First-principles data

When SiMe3(NHSiMe3) adsorbed on bare β-Si3N4(0001) (molecular adsorption, coverage 0.67 nm⁻²) is calculated with r2SCAN+rVV10 (remark: not checked against measurements; the surface is metastable, as it has a lower form; at best metastable, as a reacted form is lower in r2SCAN+rVV10), the Ead (negative values indicate attraction to the surface) is -2.09 eV.

We ran rev-vdW-DF2 on Ni(iPr-amd)2 adsorbed on Al/Ni-terminated NiAl(110) precovered with 3.0 C2H5 per nm² (1.64 nm² cell, iPr-amd: N,N'-diisopropylacetamidinate) (remark: this method missed its lab check on clean surfaces) and found that its adsorption energy, with more negative values meaning stronger binding is -1.36 eV and its weakening of adsorption relative to the clean surface (positive if weaker) is 0.71 eV.

When CH₃CH(CH₃)OH adsorbed on the Mo(110) surface precovered with 2.9 × 10^14 (CH₃)₃CN/cm² (slab area 1.75 × 10⁻¹⁴ cm² per cell) is calculated with RPBE//rev-vdW-DF2 (remark: the same calculation in rev-vdW-DF2 missed its lab check on clean surfaces), the adsorption energy, with more negative values meaning stronger binding is 0.95 eV.

We ran RPBE//rev-vdW-DF2 on RuF₅ on Zn-precovered Ru(0001) (15.7 Zn/nm²) (slab area 1.02 × 10⁻¹⁴ cm² per cell) (remark: the same calculation in rev-vdW-DF2 missed its lab check on clean surfaces; an adsorbed state may be short-lived; it may split as it lands) and found that its adsorption energy, with more negative values meaning stronger binding is -1.39 eV and its weakening of adsorption relative to the clean surface (positive if weaker) is 1.43 eV.

When AlI₃ on Al-terminated Al₃Ta(110) with 17.2 preadsorbed Al atoms per nm² (slab area 1.4 × 10⁻¹⁴ cm² per cell) is calculated with rev-vdW-DF2 (remark: this method missed its lab check on clean surfaces), the adsorption energy, with more negative values meaning stronger binding is -1.58 eV and the weakening of adsorption relative to the clean surface (positive if weaker) is 1.09 eV.

We ran rev-vdW-DF2//r2SCAN+rVV10 on acetylacetone (enol) adsorbed on zinc-blende ZnS(110), with one H2S for each top Zn, a third of them split into SH and H (molecular adsorption, coverage 0.82 nm⁻²) (remark: not checked against measurements) and found that its Ead (negative values indicate attraction to the surface) is -0.55 eV.

We ran HSE06-D3//r2SCAN+rVV10 on AlMe2(OiPr) adsorbed on a free monolayer of WS2 (molecular adsorption, coverage 0.72 nm⁻²) (remark: not checked against measurements; counts from the monomer, though the vapour can be largely dimers) and found that its Ead (negative values indicate attraction to the surface) is -0.99 eV.

When MoF₆ on Si-terminated Mo₃Si(110) with 14.8 H atoms per nm² preadsorbed (slab area 1.35 × 10⁻¹⁴ cm² per cell) is calculated with RPBE//rev-vdW-DF2 (remark: the same calculation in rev-vdW-DF2 missed its lab check on clean surfaces), the adsorption energy, with more negative values meaning stronger binding is -0.92 eV and the weakening of adsorption relative to the clean surface (positive if weaker) is 0.34 eV.

We ran r2SCAN+rVV10 on SiMe3(NHSiMe3) adsorbed on bare monoclinic HfO2(001) (coverage 0.95 per nm², intact) (remark: not checked against measurements; the surface is metastable, as it has a lower form; at best metastable, as a reacted form is lower in r2SCAN+rVV10; a bond of the surface opens) and found that its Ead (negative values indicate attraction to the surface) is -1.58 eV.

We ran optB88-vdW//rev-vdW-DF2 on Si2H6 adsorbed on Si-terminated tetragonal WSi2(112) precovered with 16.9 F per nm² (1.24 nm² cell) (remark: the same calculation in rev-vdW-DF2 missed its lab check on clean surfaces; the surface itself rearranges; the layer rearranges into a lower form than its reference; the layer has a lower arrangement that the search missed; may include a further rebuilding of the surface) and found that its adsorption energy, with more negative values meaning stronger binding is -0.46 eV and its weakening of adsorption relative to the clean surface (positive if weaker) is 0.00 eV.

We ran RPBE//rev-vdW-DF2 on SiI3OCH3 adsorbed on Si-terminated NbSi2(10-12) precovered with 11.7 O per nm² (1.53 nm² cell) (remark: the same calculation in rev-vdW-DF2 missed its lab check on clean surfaces; the surface itself rearranges; the layer has a lower arrangement that the search missed; may include a further rebuilding of the surface) and found that its adsorption energy, with more negative values meaning stronger binding is 0.34 eV.

We ran optB88-vdW//rev-vdW-DF2 on CoH(PF₃)₄ on the N(CH₃)₂-modified CoSi₂(111) slab (silicon termination, initial N(CH₃)₂ surface density 2.7 per nm²) (slab area 1.49 × 10⁻¹⁴ cm² per cell) (remark: the same calculation in rev-vdW-DF2 missed its lab check on clean surfaces) and found that its adsorption energy, with more negative values meaning stronger binding is -1.16 eV and its weakening of adsorption relative to the clean surface (positive if weaker) is -0.41 eV.

We ran HSE06-D3//r2SCAN+rVV10 on OH on clean α-Al₂O₃(1-102) (molecular adsorption, coverage 0.82 nm⁻²) (remark: not checked against measurements; the gap nearly closes, so it's sensitive to the cell and method) and found that its Ead (negative values indicate attraction to the surface) is -1.13 eV.

When atomic N adsorbed on bare Nb(110) (coverage 0.81 per nm²) is calculated with r2SCAN+rVV10 (remark: this method missed its lab check), the Ead (negative values indicate attraction to the surface) is -7.73 eV and the ΔE_ads relative to ½ N₂(g) is -2.93 eV.

We ran r2SCAN+rVV10//rev-vdW-DF2 on SiH3CH3 adsorbed on Si-terminated NiSi2(111) precovered with 15.6 Si per nm² (1.15 nm² cell) (remark: the same calculation in rev-vdW-DF2 missed its lab check on clean surfaces) and found that its adsorption energy, with more negative values meaning stronger binding is -0.24 eV and its weakening of adsorption relative to the clean surface (positive if weaker) is 0.03 eV.

When AsH3 adsorbed on bare Pd(111) (coverage 0.95 per nm², intact) is calculated with r2SCAN+rVV10 (remark: this method missed its lab check; at best metastable, as a reacted form is lower in r2SCAN+rVV10), the Ead (negative values indicate attraction to the surface) is -1.46 eV.